1. monoclinic Sn$_2$ZrS$_2$Se$_4$ (Cm, no. 8): HSE06+D3 calculated smallest direct gap 1.551 eV
2. monoclinic Ta$_2$Cd$_3$ZnN$_6$ (C2/m, no. 12): r²SCAN hole mass (harmonic mean over directions) 0.566 m_e, highest zone-centre vibration of the computed cell 689.7 cm⁻¹
3. D019 GaFe$_3$: PBEsol lattice constant a 5.094 Å, lattice constant c 4.110 Å
4. tetragonal InCuSiSe$_4$ (I$\bar{4}$, no. 82), Al dopant on a Si site, 1 in 5: r²SCAN substitution energy -0.56 eV
5. triclinic Ni$_7$PdPt$_3$ (P1, no. 1), neutral Pt vacancy (site 2 of 3), 33-atom cell, from the pure elements: LDA (remark: doubtful: it includes the strain energy of another functional's geometry) formation energy 2.61 eV
6. orthorhombic NiCoCuO$_4$ (Imma, no. 74), neutral Co vacancy, 28-atom cell: PBEsol+SOC largest spin moment on one atom 0.543 μB, largest orbital moment on one atom, in size 0.025 μB
7. Cu2SSb2SeTe2 (P2/m): OFR2 (remark: doubtful) hole mass (harmonic mean over directions) 0.540 m_e
8. (10$\bar{1}$0) anti-NiAs-type RhB surface, 8.7 Å film: r²SCAN work function 4.29 eV
9. VCu3O6 (Cmc21), (100) surface, 7.9 Å film: PBEsol (remark: doubtful) work function 6.64 eV
10. Co2VSiGe (Cmcm): HISS calculated band gap 0.00 eV
11. Ga3AsSb2 (Pmm2): revTPSS calculated gap between filled and empty levels 0.022 eV
12. triclinic PtTeCl$_2$ (P$\bar{1}$, no. 2): DD-RSH-CAM calculated band gap 2.00 eV
13. cubic InNi$_4$Tm (F$\bar{4}$3m, no. 216), neutral In vacancy, 24-atom cell: PBEsol mean outward shift of the defect site's first shell of neighbours -0.008 Å, largest shift of a host atom 0.284 Å
14. RuCuO4 (Pnc2), neutral O vacancy (next to 2 Cu and 1 Ru), 24-atom cell, from the pure elements: r²SCAN formation energy 1.48 eV
15. (100) orthorhombic InMg$_5$ surface (Amm2, no. 38), 4.8 Å film: HSE06 calculated band gap 0.00 eV
16. (110) orthorhombic HgCu$_2$SiSe$_2$Te$_2$ surface (Fmm2, no. 42), 5.9 Å film: PBEsol surface energy 0.36 J/m2